Relaxed structures from a DFT study of interstitial O near the interface of amorphous SiO2 on monolayer MoS2

They can include metastable forms and reference structures, such as a clean host or a free molecule. Learned potentials proposed many of the starting structures, and made any amorphous part.

A periodic cell (H8Mo16O87S32Si41, charge -1, net moment 1 μB), relaxed in r2SCAN+rVV10:
184
Lattice="12.6898 0 0 0 10.9897 0 0 0 22.2049" pbc="T T T"
S 1.545 2.402 1.62
S 4.71 2.404 1.627
S 7.88 2.408 1.613
S 11.064 2.404 1.607
S 3.129 5.143 1.641
S 6.299 5.143 1.634
S 9.474 5.14 1.633
S 12.651 5.141 1.63
S 4.71 7.886 1.643
S 7.885 7.891 1.64
S 11.064 7.887 1.625
S 3.127 10.637 1.63
S 6.295 10.641 1.624
S 9.475 10.636 1.61
S 12.652 10.637 1.62
S 1.554 7.879 1.668
Mo 3.124 1.484 3.18
Mo 6.302 1.487 3.175
Mo 9.471 1.486 3.155
Mo 12.648 1.482 3.172
Mo 1.544 4.221 3.193
Mo 4.715 4.227 3.194
Mo 7.889 4.228 3.187
Mo 11.06 4.229 3.178
Mo 3.134 6.964 3.208
Mo 6.304 6.971 3.191
Mo 9.479 6.973 3.187
Mo 12.642 6.968 3.189
Mo 1.54 9.73 3.192
Mo 4.715 9.728 3.19
Mo 7.89 9.731 3.177
Mo 11.063 9.727 3.174
S 1.535 2.386 4.743
S 4.714 2.391 4.744
S 7.894 2.392 4.735
S 11.052 2.394 4.705
S 6.306 5.14 4.75
S 9.478 5.141 4.747
S 12.643 5.134 4.75
S 4.722 7.89 4.745
S 7.893 7.899 4.743
S 11.061 7.901 4.732
S 3.124 10.649 4.745
S 6.309 10.652 4.729
S 9.476 10.656 4.724
S 12.639 10.651 4.741
S 3.126 5.128 4.761
S 1.535 7.892 4.754
H 4.855 8.841 7.018
O 12.507 1.688 7.116
H 12.174 6.753 7.341
H 10.059 0.758 7.359
O 4.805 9.729 7.384
H 10.464 8.307 7.626
O 9.899 9.1 7.583
O 9.955 1.658 7.685
O 11.07 4.027 7.666
O 1.211 3.217 7.799
O 11.316 6.68 7.773
O 7.447 9.902 7.902
Si 11.373 2.448 7.961
Si 5.943 10.212 8.426
Si 11.094 5.301 8.643
Si 8.691 9.169 8.65
O 5.671 0.786 8.687
O 3.478 2.26 8.904
Si 1.884 2.551 9.076
O 8.288 7.699 9.181
O 9.618 5.446 9.3
Si 4.926 1.953 9.511
O 5.878 3.253 9.455
O 6.898 5.571 9.517
O 1.24 1.116 9.601
O 11.655 2.42 9.593
O 12.268 5.216 9.748
Si 8.326 6.247 9.844
O 5.847 9.397 9.821
O 9.07 10.018 9.964
O 4.336 5.225 10.227
Si 12.48 1.239 10.311
Si 5.832 4.631 10.278
O 11.536 10.899 10.307
O 1.656 3.574 10.376
O 1.921 6.181 10.408
O 3.988 7.749 10.643
Si 0.877 4.952 10.66
Si 10.033 10.861 10.912
Si 3.414 6.298 10.992
Si 4.837 9.043 11.01
O 9.412 1.373 11.064
O 4.825 1.635 11.103
O 3.788 10.249 11.252
O 8.4 6.191 11.468
O 0.088 1.585 11.883
O 6.144 4.498 11.874
O 10.867 6.132 12.002
Si 4.086 0.612 12.096
O 9.488 3.783 12.163
Si 8.938 2.266 12.321
O 0.487 5.097 12.26
O 5.752 8.832 12.34
O 7.315 2.284 12.405
Si 9.473 5.401 12.372
O 1.078 10.19 12.44
O 10.045 10.205 12.412
O 2.703 1.261 12.604
O 3.426 6.085 12.615
O 0.18 7.721 12.726
Si 1.165 0.794 12.777
Si 12.217 6.249 12.88
Si 6.38 3.43 13.049
O 5.082 0.175 13.31
Si 1.027 8.904 13.408
O 7.63 10.434 13.426
Si 6.11 9.922 13.491
O 9.407 1.43 13.653
O 4.995 2.896 13.712
O 2.549 8.364 13.661
Si 9.191 10.797 13.665
O 9.227 5.658 13.942
Si 3.101 6.871 13.986
O 0.768 1.016 14.328
O 7.188 4.065 14.318
O 11.761 6.114 14.442
O 0.383 9.424 14.821
O 1.925 6.153 14.871
O 4.468 6.956 14.875
O 5.907 9.206 14.917
O 9.701 10.163 15.048
Si 10.264 6.139 15.074
Si 4.402 2.991 15.219
O 3.164 3.995 15.23
O 9.658 7.566 15.534
Si 0.595 10.892 15.484
O 3.904 1.547 15.732
Si 5.154 8.088 15.798
Si 7.104 3.822 15.914
Si 2.127 4.975 15.966
O 5.533 3.573 16.24
Si 9.578 9.035 16.188
O 10.293 5.12 16.331
O 12.077 0.399 16.395
O 7.935 2.489 16.355
O 0.833 4.088 16.428
O 1.942 10.864 16.377
O 4 8.834 16.66
O 7.726 5.048 16.788
Si 2.98 0.977 16.926
O 6.257 7.524 16.868
O 8.183 9.295 17.005
O 10.856 9.099 17.158
O 2.736 5.614 17.337
O 9.919 1.217 17.531
Si 9.196 5.021 17.52
O 2.19 2.182 17.658
Si 11.488 0.976 17.773
Si 8.68 2.207 17.778
Si 0.919 3.191 17.802
Si 7.014 8.564 17.884
O 3.928 0.207 17.981
O 12.27 2.356 18.13
Si 4.18 9.598 18.079
O 9.28 3.62 18.321
O 9.509 6.235 18.513
O 5.78 9.483 18.468
O 0.334 8.655 18.592
Si 11.506 9.238 18.628
H 7.066 0.908 18.675
O 7.65 1.64 18.887
Si 2.401 5.399 18.926
O 11.631 10.838 18.941
O 1.273 4.216 19.007
O 3.06 8.974 19.062
O 7.778 8.004 19.19
H 4.286 4.303 19.452
Si 1.629 8.341 19.538
O 1.816 6.737 19.592
Si 9.23 7.384 19.611
O 10.462 8.463 19.609
O 3.743 5.035 19.75
O 1.215 8.965 20.963
O 9.12 6.691 21.054
H 8.719 7.172 21.787
H 1.583 8.606 21.78

A periodic cell (H8Mo16O87S32Si41), relaxed in r2SCAN+rVV10:
184
Lattice="12.6898 0 0 0 10.9897 0 0 0 22.2049" pbc="T T T"
S 1.809 2.507 1.554
S 4.982 2.506 1.56
S 8.149 2.506 1.556
S 11.326 2.505 1.55
S 0.224 5.248 1.57
S 3.397 5.246 1.575
S 6.568 5.245 1.573
S 9.741 5.24 1.577
S 1.821 7.978 1.607
S 4.98 7.986 1.581
S 8.149 7.992 1.589
S 11.326 7.987 1.568
S 0.222 10.74 1.558
S 3.392 10.736 1.559
S 6.563 10.741 1.562
S 9.738 10.737 1.553
Mo 0.224 1.584 3.108
Mo 3.394 1.585 3.108
Mo 6.568 1.585 3.115
Mo 9.736 1.584 3.103
Mo 1.81 4.329 3.127
Mo 4.982 4.328 3.129
Mo 8.155 4.327 3.128
Mo 11.326 4.331 3.121
Mo 0.218 7.073 3.132
Mo 3.401 7.067 3.144
Mo 6.569 7.07 3.135
Mo 9.743 7.073 3.133
Mo 1.806 9.832 3.126
Mo 4.979 9.829 3.124
Mo 8.153 9.832 3.12
Mo 11.325 9.828 3.115
S 11.32 2.496 4.646
S 1.81 2.49 4.666
S 4.979 2.491 4.677
S 8.158 2.491 4.676
S 0.219 5.239 4.69
S 3.395 5.232 4.694
S 6.57 5.238 4.69
S 9.74 5.241 4.687
S 1.806 7.998 4.691
S 4.986 7.993 4.682
S 8.156 7.999 4.688
S 11.325 8.003 4.68
S 6.568 10.75 4.673
S 0.216 10.751 4.677
S 3.387 10.755 4.67
S 9.737 10.75 4.665
H 4.84 8.998 6.84
H 11.881 6.599 7.104
O 0.129 2.006 7.279
O 4.779 9.843 7.297
O 10.275 1.379 7.449
H 10.406 0.421 7.469
O 10.957 3.941 7.69
O 11.145 6.606 7.726
H 10.437 8.425 7.655
O 9.906 9.237 7.707
O 1.111 2.962 7.819
O 7.393 9.903 7.943
Si 11.37 2.418 8.004
Si 5.872 10.195 8.429
Si 10.956 5.261 8.638
Si 8.625 9.171 8.7
O 5.63 0.755 8.807
O 3.391 2.173 8.96
O 8.27 7.655 9.117
Si 1.826 2.395 9.217
O 9.494 5.362 9.311
O 5.76 3.262 9.479
O 6.779 5.581 9.53
Si 4.869 1.93 9.588
O 11.593 2.332 9.616
O 1.122 0.997 9.677
O 12.165 5.152 9.704
O 5.692 9.271 9.743
Si 8.225 6.227 9.836
O 8.92 9.963 10.073
O 1.529 3.537 10.34
Si 5.726 4.641 10.314
O 4.229 5.232 10.26
Si 12.358 1.142 10.406
O 1.809 6.132 10.407
O 11.398 10.831 10.363
Si 0.752 4.929 10.661
O 3.813 7.755 10.725
Si 3.287 6.282 11.037
Si 4.729 9.027 11
Si 9.898 10.812 11.001
O 9.326 1.348 11.103
O 4.726 1.672 11.18
O 3.731 10.282 11.22
O 8.305 6.197 11.456
O 12.674 1.537 11.945
O 6.045 4.489 11.903
O 10.765 6.108 11.987
Si 3.996 0.602 12.14
O 9.375 3.773 12.159
O 0.356 5.046 12.248
O 5.685 8.846 12.301
O 7.205 2.268 12.404
Si 8.827 2.258 12.351
Si 9.363 5.394 12.37
O 0.987 10.148 12.477
O 9.941 10.192 12.503
O 2.593 1.236 12.617
O 3.274 6.031 12.648
O 0.094 7.676 12.735
Si 1.072 0.744 12.844
Si 12.104 6.216 12.887
Si 6.27 3.406 13.076
O 4.96 0.13 13.357
Si 0.927 8.855 13.447
Si 6.011 9.888 13.507
O 7.516 10.444 13.463
O 9.291 1.436 13.691
O 4.883 2.866 13.732
O 2.447 8.319 13.701
Si 9.069 10.803 13.742
O 9.105 5.661 13.93
Si 2.982 6.819 14.031
O 7.091 4.015 14.344
O 0.678 0.967 14.384
O 11.64 6.079 14.438
O 0.27 9.377 14.85
O 1.802 6.11 14.913
O 4.359 6.893 14.898
O 5.82 9.117 14.9
Si 10.142 6.124 15.075
O 9.567 10.174 15.124
Si 4.289 2.952 15.244
O 3.055 3.963 15.252
O 9.555 7.561 15.523
Si 0.489 10.835 15.539
O 3.778 1.506 15.743
Si 5.056 8.03 15.813
Si 6.998 3.77 15.945
Si 2.017 4.929 16.009
Si 9.456 9.006 16.23
O 5.426 3.521 16.261
O 10.169 5.089 16.314
O 11.968 0.347 16.438
O 7.831 2.441 16.388
O 1.839 10.806 16.423
O 0.728 4.038 16.468
O 3.91 8.805 16.655
O 7.613 5.002 16.809
O 6.147 7.467 16.89
Si 2.877 0.932 16.956
O 8.059 9.242 17.041
O 10.733 9.055 17.198
O 2.634 5.566 17.374
Si 9.092 4.986 17.522
O 9.814 1.173 17.576
O 2.088 2.132 17.691
Si 11.381 0.928 17.82
Si 8.582 2.175 17.814
Si 0.818 3.142 17.845
Si 6.896 8.501 17.921
O 3.84 0.163 17.997
Si 4.074 9.55 18.089
O 12.17 2.304 18.172
O 9.197 3.592 18.329
O 9.416 6.214 18.491
O 5.663 9.417 18.503
O 0.207 8.591 18.609
H 6.969 0.897 18.739
Si 11.387 9.189 18.666
O 7.553 1.634 18.936
O 1.176 4.167 19.047
Si 2.297 5.356 18.966
O 11.524 10.787 18.983
O 2.941 8.922 19.052
O 7.662 7.938 19.223
H 4.195 4.281 19.494
Si 1.513 8.297 19.542
O 1.704 6.694 19.622
Si 9.124 7.326 19.621
O 10.34 8.422 19.651
O 3.64 5.003 19.794
O 9.024 6.586 21.042
O 1.1 8.947 20.959
H 1.611 8.719 21.744
H 8.72 7.097 21.802

A periodic cell (H8Mo16O87S32Si41, charge -2), relaxed in r2SCAN+rVV10:
184
Lattice="12.6898 0 0 0 10.9897 0 0 0 22.2049" pbc="T T T"
S 1.812 2.432 1.817
S 4.989 2.431 1.817
S 8.169 2.431 1.82
S 11.339 2.432 1.823
S 0.23 5.162 1.821
S 3.397 5.163 1.819
S 6.578 5.161 1.808
S 9.755 5.164 1.82
S 1.82 7.919 1.827
S 4.982 7.92 1.803
S 8.168 7.929 1.802
S 11.336 7.928 1.799
S 0.231 10.685 1.815
S 3.398 10.675 1.809
S 6.575 10.681 1.81
S 9.749 10.687 1.807
Mo 6.579 7 3.345
Mo 0.233 1.521 3.38
Mo 3.398 1.515 3.367
Mo 6.58 1.519 3.37
Mo 9.756 1.517 3.381
Mo 1.817 4.251 3.386
Mo 4.989 4.26 3.374
Mo 8.165 4.259 3.375
Mo 11.338 4.255 3.383
Mo 0.225 7.001 3.36
Mo 3.404 6.994 3.367
Mo 9.751 7.009 3.358
Mo 1.815 9.762 3.369
Mo 4.987 9.757 3.361
Mo 8.168 9.764 3.361
Mo 11.33 9.767 3.359
S 1.82 2.425 4.947
S 4.988 2.428 4.932
S 8.17 2.427 4.943
S 0.233 5.172 4.94
S 3.401 5.169 4.94
S 6.578 5.182 4.925
S 9.746 5.187 4.93
S 1.812 7.92 4.922
S 4.998 7.909 4.897
S 8.155 7.922 4.906
S 11.333 7.939 4.895
S 0.225 10.673 4.935
S 3.401 10.674 4.923
S 6.574 10.674 4.914
S 9.748 10.681 4.935
S 11.335 2.426 4.952
H 12.436 6.712 7.345
H 4.996 8.517 7.297
O 10.252 1.384 7.456
O 1.397 3.612 7.526
O 9.717 8.734 7.507
O 11.508 6.66 7.592
H 10.411 8.058 7.615
O 4.838 9.429 7.558
O 10.875 4.049 7.729
O 7.464 9.949 7.963
Si 10.268 2.635 8.374
O 5.519 0.743 8.488
Si 5.946 10.183 8.464
Si 11.108 5.392 8.555
Si 8.63 9.04 8.643
H 8.07 2.541 8.717
O 3.313 2.168 8.786
Si 1.769 2.763 8.766
O 8.794 3.116 8.977
O 0.883 1.385 9.113
O 9.684 5.831 9.196
O 7.919 7.706 9.242
O 5.755 3.15 9.302
Si 4.759 1.877 9.357
O 6.91 5.409 9.379
O 11.248 2.537 9.739
O 12.258 5.321 9.684
Si 8.246 6.229 9.776
O 5.91 9.619 9.984
O 9.22 9.75 9.956
Si 12.309 1.397 10.106
Si 5.793 4.529 10.118
O 4.316 5.177 10.071
O 1.602 3.62 10.213
O 11.524 10.956 10.246
O 1.942 6.24 10.308
Si 0.884 5.01 10.54
O 4.13 7.7 10.463
Si 3.454 6.291 10.841
O 4.713 1.52 10.95
Si 10.056 10.743 10.866
O 9.235 1.156 11.02
Si 4.843 9.014 11.008
O 3.695 10.122 11.286
O 8.326 6.044 11.4
O 0.172 1.645 11.644
O 6.07 4.392 11.72
O 10.81 5.994 11.92
Si 4.037 0.539 12.023
O 9.425 3.652 12.104
Si 8.85 2.144 12.231
O 0.512 5.131 12.154
O 7.231 2.189 12.349
Si 9.418 5.269 12.291
O 0.983 10.174 12.283
O 5.671 8.73 12.383
O 10.1 10.125 12.395
O 3.469 6.097 12.472
Si 1.097 0.78 12.608
O 2.671 1.178 12.589
O 0.042 7.72 12.577
Si 12.165 6.213 12.762
Si 6.314 3.377 12.927
O 5.109 0.164 13.198
Si 0.926 8.883 13.241
O 7.628 10.29 13.378
O 2.441 8.321 13.497
Si 6.077 9.879 13.459
O 9.342 1.347 13.584
O 4.932 2.862 13.611
Si 9.182 10.711 13.603
Si 3.054 6.858 13.832
O 9.213 5.55 13.872
O 0.589 0.995 14.139
O 7.11 4.077 14.172
O 11.738 6.093 14.341
O 1.891 6.094 14.699
O 0.303 9.396 14.668
O 4.392 6.975 14.764
O 5.795 9.258 14.924
Si 10.243 6.095 14.976
O 9.675 10.125 15.017
Si 4.369 2.972 15.122
O 3.083 3.91 15.124
Si 0.53 10.871 15.304
O 9.609 7.521 15.417
O 3.956 1.52 15.685
Si 5.057 8.075 15.735
Si 7.056 3.85 15.769
Si 2.058 4.934 15.812
O 5.484 3.628 16.118
Si 9.536 8.967 16.12
O 1.938 10.85 16.104
O 7.868 2.502 16.201
O 12.075 0.328 16.32
O 0.756 4.062 16.286
O 10.292 5.122 16.275
O 7.705 5.06 16.643
O 3.882 8.743 16.634
Si 2.932 0.928 16.779
O 6.169 7.486 16.786
O 8.136 9.216 16.939
O 10.813 9.004 17.101
O 2.662 5.588 17.178
O 9.867 1.216 17.333
Si 9.152 5.012 17.422
O 2.095 2.116 17.484
Si 11.42 0.948 17.644
Si 8.621 2.189 17.612
Si 0.851 3.151 17.649
Si 6.936 8.516 17.806
O 3.796 0.14 17.892
O 12.195 2.333 18
Si 4.085 9.543 18.03
O 9.203 3.593 18.197
O 5.701 9.452 18.377
H 7.033 0.84 18.483
O 9.424 6.204 18.455
O 0.252 8.674 18.639
Si 11.413 9.219 18.585
O 7.6 1.582 18.709
Si 2.345 5.361 18.767
O 11.494 10.833 18.841
O 1.237 4.161 18.856
O 7.676 7.951 19.125
O 2.989 8.943 19.057
H 4.285 4.335 19.229
O 1.736 6.679 19.445
Si 1.565 8.282 19.531
O 3.706 5.02 19.569
Si 9.136 7.351 19.557
O 10.346 8.458 19.556
O 9.038 6.65 20.995
O 1.191 8.788 21.01
H 8.87 7.16 21.797
H 1.645 8.469 21.8

A periodic cell (H8Mo16O87S32Si41), relaxed in r2SCAN+rVV10:
184
Lattice="12.6898 0 0 0 10.9897 0 0 0 22.2049" pbc="T T T"
S 1.019 0.153 1.303
S 4.197 0.183 1.33
S 7.361 0.185 1.346
S 10.525 0.156 1.316
S 2.634 2.948 1.295
S 5.787 2.938 1.343
S 8.929 2.937 1.327
S 12.115 2.929 1.311
S 1.045 5.704 1.294
S 4.207 5.68 1.344
S 10.51 5.694 1.32
S 8.941 8.43 1.35
S 12.1 8.413 1.344
S 7.343 5.666 1.383
S 2.629 8.421 1.359
S 5.785 8.424 1.35
Mo 1.058 1.998 2.831
Mo 12.128 4.809 2.831
Mo 4.193 2.023 2.878
Mo 7.365 2.018 2.903
Mo 10.508 1.994 2.865
Mo 2.605 4.766 2.875
Mo 5.769 4.754 2.921
Mo 8.957 4.754 2.902
Mo 1.02 7.509 2.885
Mo 4.2 7.504 2.907
Mo 7.369 7.51 2.911
Mo 10.523 7.505 2.901
Mo 2.604 10.264 2.888
Mo 5.775 10.263 2.901
Mo 8.949 10.252 2.899
Mo 12.119 10.255 2.88
S 12.15 2.955 4.273
S 1.014 0.201 4.431
S 4.181 0.204 4.438
S 10.538 0.178 4.436
S 2.594 2.928 4.425
S 1.01 5.676 4.427
S 10.556 5.665 4.444
S 2.6 8.432 4.449
S 12.122 8.427 4.448
S 7.362 0.183 4.461
S 5.769 2.918 4.463
S 8.965 2.92 4.457
S 4.174 5.671 4.462
S 7.371 5.67 4.469
S 5.782 8.426 4.455
S 8.951 8.425 4.468
O 12.255 3.071 5.734
H 4.827 9.004 6.613
O 4.616 9.777 7.145
O 11.117 1.216 7.235
H 11.755 6.567 7.39
H 10.698 0.471 7.679
O 10.84 3.85 7.828
H 10.15 8.254 7.822
O 9.609 9.062 7.836
O 10.951 6.53 7.918
Si 11.644 2.472 8.109
O 0.588 2.675 8.078
O 7.119 9.806 8.079
Si 5.555 10.063 8.427
Si 10.731 5.15 8.779
Si 8.328 9.019 8.821
O 5.253 0.592 8.883
O 3.04 2.056 9.023
O 7.918 7.505 9.206
Si 1.481 2.244 9.361
O 9.233 5.244 9.371
O 5.43 3.097 9.555
O 6.518 5.372 9.612
O 5.218 9.052 9.638
Si 4.51 1.783 9.659
O 11.331 2.138 9.702
O 0.865 0.81 9.887
O 11.89 5.012 9.899
Si 7.942 6.068 9.909
O 8.628 9.768 10.22
Si 5.446 4.465 10.408
O 3.967 5.099 10.382
Si 12.065 0.966 10.539
O 1.236 3.357 10.537
O 11.11 10.649 10.473
O 1.533 5.955 10.567
Si 0.479 4.758 10.843
O 3.498 7.601 10.92
Si 4.418 8.89 11.014
Si 9.618 10.634 11.121
O 9.042 1.171 11.211
Si 3.011 6.111 11.188
O 4.386 1.534 11.257
O 3.428 10.14 11.28
O 8.027 6.044 11.528
O 5.773 4.302 11.997
O 12.338 1.352 12.096
O 10.48 5.946 12.105
Si 3.687 0.445 12.22
O 9.074 3.615 12.245
O 5.505 8.787 12.221
Si 8.544 2.095 12.449
O 0.077 4.89 12.427
O 6.919 2.083 12.506
Si 9.068 5.236 12.454
O 0.701 9.982 12.611
O 9.684 10.035 12.632
O 2.293 1.071 12.732
O 2.995 5.833 12.796
O 12.481 7.524 12.873
Si 0.773 0.581 12.967
Si 11.806 6.064 13.021
Si 5.978 3.218 13.172
O 4.67 10.944 13.421
Si 5.765 9.742 13.508
O 7.252 10.341 13.54
Si 0.641 8.693 13.58
O 9.03 1.298 13.799
O 4.582 2.689 13.825
O 2.156 8.14 13.824
Si 8.803 10.667 13.85
O 8.782 5.51 14.01
Si 2.688 6.642 14.163
O 0.414 0.807 14.518
O 6.794 3.814 14.452
O 11.322 5.932 14.565
O 5.606 8.867 14.845
O 4.063 6.719 15.032
O 12.685 9.22 14.989
O 1.506 5.951 15.059
Si 9.812 5.962 15.163
O 9.273 10.025 15.237
Si 3.976 2.767 15.333
O 2.763 3.802 15.361
O 9.227 7.397 15.623
Si 0.184 10.685 15.669
O 3.431 1.329 15.827
Si 4.814 7.893 15.848
Si 6.689 3.571 16.05
Si 1.729 4.759 16.137
Si 9.172 8.845 16.326
O 5.121 3.297 16.362
O 9.827 4.899 16.379
O 11.628 0.207 16.522
O 7.545 2.264 16.521
O 0.433 3.876 16.595
O 3.714 8.784 16.639
O 1.492 10.67 16.618
O 7.273 4.823 16.909
O 5.874 7.345 16.966
Si 2.567 0.792 17.083
O 7.798 9.099 17.171
O 10.466 8.872 17.276
O 2.352 5.377 17.511
Si 8.763 4.831 17.594
O 9.515 1.022 17.759
O 1.822 2.013 17.834
Si 11.089 0.762 17.934
Si 8.285 2.031 17.959
Si 0.524 2.989 17.976
Si 6.617 8.357 18.017
O 3.554 0.035 18.114
Si 3.826 9.428 18.123
O 11.891 2.127 18.297
O 8.884 3.466 18.451
O 9.092 6.103 18.503
O 5.396 9.29 18.589
O 12.616 8.375 18.699
Si 11.12 9.003 18.743
H 6.686 0.759 18.915
O 2.699 8.701 19.017
O 7.248 1.519 19.089
Si 2.005 5.18 19.101
O 11.27 10.597 19.068
O 0.851 4.021 19.182
O 7.354 7.77 19.332
Si 1.277 8.138 19.58
H 3.809 3.993 19.689
O 1.453 6.54 19.749
Si 8.838 7.18 19.679
O 10.067 8.248 19.733
O 3.329 4.784 19.942
O 0.955 8.898 20.966
O 8.822 6.492 21.129
H 8.046 5.986 21.392
H 1.68 8.975 21.598

A periodic cell (H8Mo16O87S32Si41, charge -1, net moment 1 μB), relaxed in r2SCAN+rVV10:
184
Lattice="12.6898 0 0 0 10.9897 0 0 0 22.2049" pbc="T T T"
S 1.814 2.674 1.569
S 4.988 2.67 1.578
S 8.159 2.668 1.579
S 11.331 2.671 1.569
S 0.231 5.414 1.582
S 3.402 5.408 1.586
S 6.575 5.405 1.585
S 9.748 5.402 1.595
S 1.824 8.149 1.616
S 4.985 8.154 1.588
S 8.159 8.157 1.593
S 11.331 8.156 1.582
S 0.226 10.906 1.573
S 3.397 10.909 1.574
S 6.568 10.91 1.577
S 9.746 10.908 1.573
Mo 9.747 1.75 3.13
Mo 0.23 1.753 3.124
Mo 3.397 1.755 3.128
Mo 6.573 1.751 3.133
Mo 1.816 4.494 3.141
Mo 4.987 4.493 3.143
Mo 8.161 4.492 3.145
Mo 11.334 4.498 3.136
Mo 0.224 7.241 3.143
Mo 3.405 7.231 3.149
Mo 6.576 7.235 3.14
Mo 9.749 7.238 3.145
Mo 1.812 10.001 3.137
Mo 4.983 9.997 3.136
Mo 8.159 9.996 3.132
Mo 11.33 9.995 3.134
S 1.81 2.66 4.686
S 4.983 2.658 4.697
S 8.163 2.657 4.698
S 11.338 2.672 4.668
S 0.226 5.408 4.704
S 3.4 5.4 4.707
S 6.575 5.406 4.702
S 9.745 5.406 4.7
S 1.814 8.164 4.7
S 4.991 8.154 4.684
S 8.159 8.162 4.696
S 11.331 8.168 4.693
S 0.224 10.919 4.694
S 3.39 10.924 4.684
S 6.573 10.912 4.688
S 9.74 10.911 4.687
H 4.672 9.134 6.819
H 11.777 6.682 7.098
O 4.742 10.016 7.197
O 10.792 1.398 7.276
O 2.754 2.7 7.462
H 10.89 0.488 7.575
O 10.963 6.637 7.612
H 10.254 8.252 7.641
O 0.43 2.815 7.694
O 10.766 3.971 7.687
O 9.767 9.097 7.688
Si 11.573 2.604 8.049
O 7.304 9.896 7.986
Si 5.772 10.197 8.428
Si 10.819 5.315 8.578
Si 8.533 9.146 8.728
Si 1.753 2.408 8.758
O 5.604 0.706 8.965
O 8.087 7.68 9.241
O 0.969 0.987 9.31
O 9.393 5.438 9.312
O 3.238 1.902 9.484
O 5.627 3.205 9.544
O 12.08 5.298 9.58
O 6.697 5.52 9.584
O 5.444 9.102 9.574
O 11.469 2.367 9.674
Si 4.788 1.842 9.776
Si 8.11 6.224 9.897
O 1.403 3.565 9.959
O 8.918 9.966 10.06
Si 12.386 1.161 10.268
O 4.165 5.233 10.302
O 11.4 10.846 10.317
Si 5.631 4.586 10.358
O 1.75 6.14 10.371
Si 0.692 4.9 10.46
O 3.737 7.723 10.955
Si 4.702 8.985 10.986
Si 9.92 10.81 10.969
O 9.291 1.317 11.118
Si 3.188 6.232 11.085
O 3.771 10.266 11.281
O 4.92 1.588 11.39
O 8.227 6.135 11.516
O 0.158 1.479 11.795
O 5.96 4.429 11.951
O 10.714 6.13 11.961
O 0.278 4.944 12.069
O 5.844 8.882 12.146
O 9.419 3.744 12.157
Si 4.071 0.536 12.26
Si 8.869 2.235 12.377
Si 9.35 5.36 12.372
O 7.259 2.27 12.514
O 1.049 10.056 12.453
O 9.993 10.165 12.47
O 3.119 5.885 12.684
O 0.131 7.579 12.701
Si 1.123 0.665 12.782
O 2.665 1.145 12.756
Si 12.108 6.125 12.781
Si 6.263 3.377 13.127
Si 0.938 8.771 13.424
Si 6.109 9.793 13.463
O 7.585 10.422 13.489
O 4.987 10.965 13.486
O 9.38 1.402 13.699
Si 9.148 10.771 13.723
O 4.924 2.79 13.844
O 2.435 8.217 13.762
O 9.136 5.582 13.951
Si 2.937 6.703 14.063
O 0.578 0.894 14.289
O 7.059 4.067 14.379
O 11.696 5.931 14.351
O 5.967 8.858 14.763
O 0.243 9.31 14.81
O 4.356 6.747 14.871
O 1.795 6.02 15.013
Si 10.228 6.039 15.04
O 9.654 10.121 15.099
Si 4.349 2.904 15.353
O 3.091 3.884 15.371
O 9.689 7.501 15.473
Si 0.484 10.781 15.465
Si 5.114 7.894 15.721
O 3.878 1.457 15.875
Si 7.044 3.77 15.966
Si 2.033 4.847 16.099
Si 9.517 8.935 16.179
O 7.896 2.427 16.349
O 10.263 5.048 16.319
O 1.878 10.755 16.285
O 5.488 3.506 16.354
O 12.025 0.287 16.451
O 0.746 3.947 16.549
O 4.001 8.768 16.517
O 7.703 4.973 16.842
O 6.164 7.336 16.846
O 8.083 9.127 16.943
Si 2.881 0.824 16.969
O 10.746 8.996 17.208
Si 9.192 4.922 17.527
O 2.633 5.486 17.474
O 9.832 1.072 17.558
O 2.061 1.984 17.739
Si 11.403 0.843 17.822
Si 8.633 2.118 17.773
Si 6.931 8.39 17.839
Si 0.827 3.03 17.906
Si 4.106 9.402 18.006
O 3.774 10.986 18.03
O 12.155 2.226 18.217
O 9.29 3.509 18.304
O 5.697 9.305 18.428
O 9.522 6.111 18.544
O 0.233 8.495 18.597
H 6.992 0.868 18.684
Si 11.419 9.111 18.664
O 7.576 1.604 18.885
O 2.996 8.653 18.913
O 11.557 10.706 18.988
O 1.202 4.031 19.126
Si 2.285 5.255 19.058
O 7.715 7.846 19.138
Si 1.55 8.184 19.512
H 4.216 4.247 19.597
Si 9.162 7.26 19.615
O 1.641 6.578 19.708
O 10.378 8.354 19.662
O 3.627 4.94 19.903
O 1.235 8.966 20.885
O 8.992 6.58 21.059
H 1.696 8.721 21.697
H 8.709 7.134 21.796
